| Formula | Space group | System | Theory | Remark | Specific surface energy [J/m²] |
|---|---|---|---|---|---|
| Fe₂Ni | P3̄m1 | (101̄0) slab, 10.5 Å thick film | EAM (force field) | - | 1.77 |
| CdHgTe2 | R3m | (11-20) surface, 4.7 Å film | r2SCAN | - | 0.17 |
| TaNi₂ | I4/mmm | (001) slab, 3.9 Å thick film | PBEsol | - | 2.74 |
| rock salt RbBr | - | (110) slab, 4.8 Å thick film | PBEsol | - | 0.19 |
| InGaN₂ | R3̄m | (112̄0) slab, 9.4 Å thick film | LAK | doubtful: it includes the strain energy of another functional's geometry | 1.39 |
| VReSi₄ | C2/m | (100) slab, 7.7 Å thick film | PET-OMat-S (machine-learned potential) | - | 2.24 |
| wurtzite HgTe | P6₃mc | (101̄0) slab, 12.0 Å thick film | PBEsol | - | 0.15 |
| PtPb | P63/mmc | (10-10) surface, 3.7 Å film | SevenNet-0 (machine-learned potential) | - | 0.55 |
| Zr₂AlC MAX phase | - | (112̄0) slab, 8.2 Å thick film | PBEsol | doubtful: it includes the strain energy of another functional's geometry | 2.18 |
| SrCaSn | Pnma | (010) surface, 5.1 Å film | PBE | doubtful: it includes the strain energy of another functional's geometry | 0.58 |
| CuInSe₂ | R3m | (112̄0) slab, 4.2 Å thick film | PET-MAD-S 1.6 (machine-learned potential) | - | 0.31 |
| tetragonal BaO2 | I4/mmm | (001) surface, 3.4 Å film | MACE-MPA-0 (machine-learned potential) | - | 0.51 |
| ZrTi₂N₂O | I4mm | (110) slab, 6.6 Å thick film | PBEsol | - | 1.28 |
| RuCoSi₂ | P4/mmm | (110) slab, 8.2 Å thick film | PBEsol | doubtful: it includes the strain energy of another functional's geometry | 1.43 |
| Cu₃Al | Pmmn | (001) slab, 4.6 Å thick film | LDA | doubtful: it includes the strain energy of another functional's geometry | 1.95 |
| SrCd₂PSb | P3m1 | (112̄0) slab, 9.0 Å thick film | PBEsol | - | 0.57 |